Computed values

Task: estimate the Stillinger-Weber (force field) result for CdHg2Zn3Te6 (Pmm2).
Answer: shear modulus (Hill average) 17.88 GPa, Young's modulus (Hill average) 47.64 GPa, Poisson's ratio (Hill average) 0.332, longitudinal speed of sound in a polycrystal 3.287 km/s, transverse speed of sound in a polycrystal 1.647 km/s and elastic Debye temperature 175.1 K

Q: What does PBEsol give for In3BiTa4O16 (P1)?
A: The shear modulus (Hill average) is 61.50 GPa, the Young's modulus (Hill average) is 162.6 GPa, the highest zone-centre vibration of the computed cell is 849.0 cm⁻¹, the Poisson's ratio (Hill average) is 0.322, the longitudinal speed of sound in a polycrystal is 5.235 km/s and the transverse speed of sound in a polycrystal is 2.685 km/s.

Q: What does PET-OMat-S (machine-learned potential) give for WAg2Cu (P4/mmm)?
A: The shear modulus (Hill average) is 39.01 GPa, the Young's modulus (Hill average) is 107.3 GPa, the elastic constant C11 is 262.2 GPa, the elastic constant C12 is 77.01 GPa, the elastic constant C13 is 114.5 GPa and the elastic constant C33 is 166.1 GPa.

Q: What does PET-OMAD-S (machine-learned potential) give for ordered InAs0.6Sb0.4 (R3m)?
A: The shear modulus (Hill average) is 21.45 GPa, the Young's modulus (Hill average) is 55.74 GPa, the elastic constant C11 is 79.12 GPa, the elastic constant C12 is 30.04 GPa, the elastic constant C13 is 28.26 GPa and the elastic constant C33 is 85.80 GPa.

Task: estimate the PET-OMat-S+D3(BJ) (machine-learned potential) result for MgLaNS (P4/mmm).
Answer: shear modulus (Hill average) 54.45 GPa, Young's modulus (Hill average) 137.7 GPa, elastic constant C11 215.2 GPa, elastic constant C12 77.55 GPa, elastic constant C13 37.93 GPa and elastic constant C33 159.8 GPa

Task: estimate the MACE-MPA-0 (machine-learned potential) result for AgRh2Si (P4/mmm).
Answer: shear modulus (Hill average) 57.57 GPa, Young's modulus (Hill average) 153.0 GPa, elastic constant C11 276.9 GPa, elastic constant C12 107.9 GPa, elastic constant C13 109.3 GPa and elastic constant C33 171.8 GPa

Task: estimate the PET-MAD-S 1.6 (machine-learned potential) result for ZnAt2 (I-42d).
Answer: shear modulus (Hill average) 6.73 GPa, Young's modulus (Hill average) 17.17 GPa, elastic constant C11 17.48 GPa, elastic constant C12 7.55 GPa, elastic constant C13 11.68 GPa and elastic constant C33 20.60 GPa

Task: estimate the PBEsol result for BaPdTe (I4_1md).
Answer: shear modulus (Hill average) 25.17 GPa, Young's modulus (Hill average) 66.29 GPa, elastic constant C11 93.75 GPa, elastic constant C12 33.31 GPa and elastic constant C13 44.44 GPa